## B2 LuAu in Pm-3m, (110) surface, 10.0 Å film
r2SCAN meta-GGA results
WF: 3.63 eV

## scandium orthotantalate (ScTaO4) in No. 7, v(O)^{0} (site 3 of 4), supercell size: 24 atoms
GGA-PBEsol results
average outward movement of the atoms coordinating the defect site: -0.005 Å
maximum displacement of a host atom from its unrelaxed position: 0.093 Å

## Ba2GaTaO6 in P4/mmm, neutral O vacancy (next to 1 Ga and 1 Ta), 30-atom cell, from the pure elements
GGA-PBE results
remark: doubtful: it includes the strain energy of another functional's geometry
formation energy E_f: 5.39 eV

## SnTi2GeO8 in No. 2
GGA-PBEsol results
Ti–neighbour distance averaged over the 6 closest atoms: 1.964 Å

## Ge4SSe3, v(Se)^{0} (site 2 of 3) in a sheet, 32-site supercell, all Δμ = 0 relative to the elemental phases
GGA-PBE results
remark: doubtful: it includes the strain energy of another functional's geometry
formation energy E_f: 1.77 eV

## L11 CuPt in No. 166
GGA-PBE results
volume: 13.9 A^3/atom

## GaAl2PtEu in No. 42
MACE-MPA-0 (machine-learned potential) results
volume: 20.0 A^3/atom

## BiSbTe2 in No. 156, Sb(i)^{0}, supercell size: 36 atoms
DFT-LDA results
remark: doubtful
net μ_spin per cell: 0.464 μ_B
largest single-site spin moment (m_max): 0.096 μ_B